First-principles data

crystal & system & theory & remark & result \\
\hline
pristine copper (100) substrate & N atom (in FN; bonded to F, and to 4 Cu of the surface) of reacted NF3 (split into FN (on Cu) and 2 × F (on Cu)), surface coverage 0.99 nm⁻² & PBEsol ΔSCF on r2SCAN+rVV10 geometries & its lab check passed, but had no case like this; other products may be lower & N 1s core-level binding energy relative to E$_{F}$ (calibrated against one experimental peak) 398.62 eV \\
Co diffusion along the Σ13 (31-40)[0001] symmetric tilt grain boundary in hcp Ru & - & PBEsol & the same calculation in r2SCAN missed its lab check & ΔE for moving the solute from its most stable bulk Ru site to the segregation site (negative = downhill) -0.50 eV \\
amorphous In-Ga-O with In:Ga = 1:2 & O atom (bonded to 1 In and 2 Ga; 3.40 Å from the defect) at an O vacancy holding one H (charge -1; as H on metal; the missing O was bonded to 2 In and 1 Ga; nearest metals In at 1.9 Å, In at 1.9 Å, Ga at 1.9 Å, In at 3.3 Å and Ga at 3.5 Å) & LAK on r2SCAN geometries & such values missed their lab check; a learned potential made the glass; metals trap two of the electrons, and in HSE06 such forms are almost never as stable as charge +1 & ¹⁷O quadrupolar coupling constant C_Q 5.46 MHz \\
α-cristobalite SiO$_{2}$(101) with 2.4 OSiMe3 and 2.4 OH per nm² & recoil ejection of Si(CH3)3 from the surface, individual trajectory after a 9.128 eV surface-normal kick toward the vacuum on Si(CH$_{3}$)$_{3}$ as a whole, linked to the slab by 1 Si–O bond, its Si located 2.25 Å below the uppermost atom, 1.63 nm² cell at 0 K & r2SCAN molecular dynamics & - & atomic-sphere magnetic moment of the Si(CH$_{3}$)$_{3}$ group at t = 122.8 fs 0.19 Bohr magnetons; atomic-sphere magnetic moment of the Si(CH$_{3}$)$_{3}$ group at t = 148.3 fs 0.28 Bohr magnetons \\